DFT results

With DFT (r2SCAN), we obtain for cubic CdGd2Se4 [Fd-3m] an energy of formation of -1.7 eV per atom.

Calculations on tetragonal InKSe2 [I4/mcm] with DFT (r2SCAN) yield an energy of formation of -1.1 eV per atom.